Simulation summary

| Formula | System | Functional | Remark | Result |
|---|---|---|---|---|
| MgZnO2 (Pmc21) with Ce replacing 6.25% of the Mg atoms, i.e. 1.3×10²¹ Ce atoms per cm³ | long-range-ordered alloy, regularly spaced neutral dopants, constrained to the pristine r2SCAN cell, no SO coupling | LAK on r²SCAN geometries | not checked against measurements | Fermi velocity relative to that of the undoped band, corrected for supercell zone folding 0.93; Bloch spectral weight of the unfolded band at the Fermi level EF 85 %; fraction of the band's weight on cerium at the Fermi surface 13 %; site-projected band weight at the Fermi surface (replaced atom, before doping) 0.6 % |
| Ga-doped InAs (F-43m, 5.6×10²⁰ cm⁻³, 3.12% of In sites substituted) | periodically repeated neutral impurity, at the pure host's r2SCAN+rVV10 lattice constants, SOC not included | LAK on r²SCAN geometries | not checked against measurements | folding-corrected conduction band slope dE/dk relative to the undoped band's, at the energy one electron per dopant would fill up to 1; unfolded CB spectral weight at EF assuming 1 e⁻ per dopant 97 %; Ga character of the conduction band at the Fermi level corresponding to one electron per dopant 2.3 %; projected weight of the undoped conduction band on the atom to be replaced, at the level one electron per dopant would reach 2.0 % |
| In2O3 (cubic, Ia-3) with a substitutional Sb content of 9.5×10²⁰/cm³ (3.12% of In lattice sites) | r2SCAN cell dimensions of the dopant-free crystal, periodic neutral dopants on 6-coordinate sites with O ligands, local point group -3, spin-orbit effects excluded | TASK on r²SCAN geometries | not checked against measurements; another form is close in energy, and other methods may prefer it | Fermi velocity relative to that of the undoped band, corrected for supercell zone folding 1; Bloch spectral weight of the unfolded band at the Fermi level EF 77 %; fraction of the band's weight on antimony at the Fermi surface 8.6 %; site-projected band weight at the Fermi surface (replaced atom, before doping) 1.7 % |
| F-43m AlAs with [Be_Al] = 1.4×10²¹ cm⁻³ (6.25% of Al sites) | without spin-orbit coupling, periodic arrangement of neutral dopant atoms, undoped bulk r2SCAN cell dimensions | LAK on r²SCAN geometries | not checked against measurements | Fermi velocity relative to that of the undoped band, corrected for supercell zone folding 1.01; Bloch spectral weight of the unfolded band at the Fermi level EF 93 %; fraction of the band's weight on beryllium at the Fermi surface 2.5 %; site-projected band weight at the Fermi surface (replaced atom, before doping) 1.2 % |